LaIrAl$_3$(1 0 0) (I4mm, no. 107), 4.3 Å film
functional: BLYP
remark: doubtful: it includes the strain energy of another functional's geometry
E$_{surf}$: 0.90 J/m2

SrNiTeO$_6$(11$\bar{2}$0) (P312, no. 149), 5.0 Å film
functional: r²SCAN
E$_{surf}$: 1.16 J/m2

Pb$_2$SnSeTe$_2$(11$\bar{2}$0) (P3m1, no. 156), 11.1 Å film
functional: GGA-PBEsol
E$_{surf}$: 0.40 J/m2

TiCoNiZn(1 0 0) (I$\bar{4}$m2, no. 119), 5.8 Å film
functional: HSE06
remark: doubtful: it includes the strain energy of another functional's geometry
E$_{surf}$: 2.38 J/m2

WRh$_2$(0 1 0) (Pnma, no. 62), 4.3 Å film
functional: r²SCAN
E$_{surf}$: 2.62 J/m2

Ca$_2$AuGa(1 1 0) (P4/mmm, no. 123), 5.0 Å film
functional: PET-OMat-S (machine-learned potential)
E$_{surf}$: 0.55 J/m2

NiAuSn$_4$(0 0 1) (P2$_1$/c, no. 14), 13.2 Å film
functional: HSE06
remark: doubtful: it includes the strain energy of another functional's geometry
E$_{surf}$: 0.39 J/m2

Au$_5$Ag$_6$Cu(0 0 1) (Immm, no. 71), 12.0 Å film
functional: rev-vdW-DF2
remark: doubtful: it includes the strain energy of another functional's geometry
E$_{surf}$: 1.16 J/m2

Sc$_4$Zn(1 0 1) (I4/mmm, no. 139), 12.7 Å film
functional: PET-OMat-S (machine-learned potential)
E$_{surf}$: 1.23 J/m2

AuIn (P63/mmc), (10-10) surface, 11.2 Å film
functional: LDA
remark: doubtful: it includes the strain energy of another functional's geometry
E$_{surf}$: 0.93 J/m2

ZrW2MoN2 (P4mm), (110) surface, 6.4 Å film
functional: rev-vdW-DF2
remark: doubtful: it includes the strain energy of another functional's geometry
E$_{surf}$: 2.19 J/m2

Mg2SeTe (P3m1), (11-20) surface, 8.8 Å film
functional: SevenNet-0 (machine-learned potential)
E$_{surf}$: 0.31 J/m2

La2OSe2 (Cmc21), (110) surface, 4.0 Å film
functional: PBEsol+D3(BJ)
remark: doubtful: it includes the strain energy of another functional's geometry
E$_{surf}$: 1.10 J/m2

Sc2Pd3Al (P-3m1), (10-10) surface, 11.7 Å film
functional: GGA-PBEsol
E$_{surf}$: 1.62 J/m2

TiNiCu$_2$(0 1 0) (P2$_1$/m, no. 11), 3.8 Å film
functional: HSE06
remark: doubtful: it includes the strain energy of another functional's geometry
E$_{surf}$: 1.76 J/m2

Ti$_2$NbSb(1 1 0) (P4/mmm, no. 123), 4.9 Å film
functional: r²SCAN
E$_{surf}$: 1.36 J/m2